Task: estimate the a collision-limit estimate on ωB97M-V//PBE0-D3(BJ) result for the gas-phase reaction [AlMe2(NEtMe)]2 → 2 AlMe2(NEtMe) (remark: not checked against measurements).
Answer: log10 of an upper bound on the high-pressure rate constant in s⁻¹ (200 °C) -3.8, log10 of an upper bound on the high-pressure rate constant in s⁻¹ (300 °C) 0.5 and log10 of an upper bound on the high-pressure rate constant in s⁻¹ (400 °C) 3.4

Q: What does a collision-limit estimate on ωB97M(2)//PBE0-D3(BJ) give for the gas-phase reaction ScCp3 → ScCp2 + Cp (remark: not checked against measurements)?
A: The log10 of an upper bound on the high-pressure rate constant in s⁻¹ (200 °C) is -13.5, the log10 of an upper bound on the high-pressure rate constant in s⁻¹ (300 °C) is -7.5 and the log10 of an upper bound on the high-pressure rate constant in s⁻¹ (400 °C) is -3.3.

Task: estimate the a collision-limit estimate on ωB97M(2)//PBE0-D3(BJ) result for the gas-phase reaction BiH2(vinyl) → BiH2 + vinyl (remark: not checked against measurements).
Answer: log10 of an upper bound on the high-pressure rate constant in s⁻¹ (200 °C) -8.1, log10 of an upper bound on the high-pressure rate constant in s⁻¹ (300 °C) -3.5 and log10 of an upper bound on the high-pressure rate constant in s⁻¹ (400 °C) -0.3

Task: estimate the a collision-limit estimate on r2SCAN-D4//PBE0-D3(BJ) result for the gas-phase reaction Ni(iPrCp)2 → Ni(iPrCp) + iPrCp (remark: not checked against measurements).
Answer: log10 of an upper bound on the high-pressure rate constant in s⁻¹ (200 °C) -20.4, log10 of an upper bound on the high-pressure rate constant in s⁻¹ (300 °C) -13.1 and log10 of an upper bound on the high-pressure rate constant in s⁻¹ (400 °C) -8.1

Task: estimate the a collision-limit estimate on CCSD(T)//PBE0-D3(BJ) result for the gas-phase reaction GaH2(NEt2) → GaH2 + NEt2 (remark: not checked against measurements).
Answer: log10 of an upper bound on the high-pressure rate constant in s⁻¹ (200 °C) -19.3, log10 of an upper bound on the high-pressure rate constant in s⁻¹ (300 °C) -12.7 and log10 of an upper bound on the high-pressure rate constant in s⁻¹ (400 °C) -8.0

Task: estimate the a collision-limit estimate on r2SCAN-D4//PBE0-D3(BJ) result for the gas-phase reaction CoCp(CO)(CNMe) → CoCp(CO) + CNMe (CNMe: methyl isocyanide) (remark: not checked against measurements).
Answer: log10 of an upper bound on the high-pressure rate constant in s⁻¹ (200 °C) -2.2, log10 of an upper bound on the high-pressure rate constant in s⁻¹ (300 °C) 1.3 and log10 of an upper bound on the high-pressure rate constant in s⁻¹ (400 °C) 3.8

Task: estimate the a collision-limit estimate on ωB97M(2)//PBE0-D3(BJ) result for the gas-phase reaction La(EtCp)3 → La(EtCp)2 + EtCp (remark: not checked against measurements).
Answer: log10 of an upper bound on the high-pressure rate constant in s⁻¹ (200 °C) -26.5, log10 of an upper bound on the high-pressure rate constant in s⁻¹ (300 °C) -18.2 and log10 of an upper bound on the high-pressure rate constant in s⁻¹ (400 °C) -12.3

Task: estimate the a collision-limit estimate on r2SCAN-D4//PBE0-D3(BJ) result for the gas-phase reaction Si(NMe2)3(acac) → Si(NMe2)3 + acac (acac: acetylacetonato) (remark: not checked against measurements).
Answer: log10 of an upper bound on the high-pressure rate constant in s⁻¹ (200 °C) -22.4, log10 of an upper bound on the high-pressure rate constant in s⁻¹ (300 °C) -14.8 and log10 of an upper bound on the high-pressure rate constant in s⁻¹ (400 °C) -9.4

Q: What does a collision-limit estimate on ωB97M-V//PBE0-D3(BJ) give for the gas-phase reaction Ir(guan)3 → Ir(guan)2 + guan (guan: N,N'-diisopropyl-2-dimethylamidoguanidinato) (remark: not checked against measurements)?
A: The log10 of an upper bound on the high-pressure rate constant in s⁻¹ (200 °C) is -8.8, the log10 of an upper bound on the high-pressure rate constant in s⁻¹ (300 °C) is -3.2 and the log10 of an upper bound on the high-pressure rate constant in s⁻¹ (400 °C) is 0.8.

Task: estimate the a collision-limit estimate on PBE0-D3(BJ) result for the gas-phase reaction AlH2(NH2) → AlH2 + NH2 (remark: not checked against measurements).
Answer: log10 of an upper bound on the high-pressure rate constant in s⁻¹ (200 °C) -30.2, log10 of an upper bound on the high-pressure rate constant in s⁻¹ (300 °C) -21.8 and log10 of an upper bound on the high-pressure rate constant in s⁻¹ (400 °C) -15.9

Task: estimate the a collision-limit estimate on PBE0-D3(BJ) result for the gas-phase reaction AuCl(vtms) → AuCl + SiMe3(vinyl) (vtms: vinyltrimethylsilane) (remark: not checked against measurements).
Answer: log10 of an upper bound on the high-pressure rate constant in s⁻¹ (200 °C) -5.7, log10 of an upper bound on the high-pressure rate constant in s⁻¹ (300 °C) -1.5 and log10 of an upper bound on the high-pressure rate constant in s⁻¹ (400 °C) 1.4

Task: estimate the a collision-limit estimate on PBE0-D3(BJ) result for the gas-phase reaction Ga(tfac) → Ga + tfac (tfac: trifluoroacetylacetonato) (remark: not checked against measurements).
Answer: log10 of an upper bound on the high-pressure rate constant in s⁻¹ (200 °C) -29.3, log10 of an upper bound on the high-pressure rate constant in s⁻¹ (300 °C) -21.2 and log10 of an upper bound on the high-pressure rate constant in s⁻¹ (400 °C) -15.5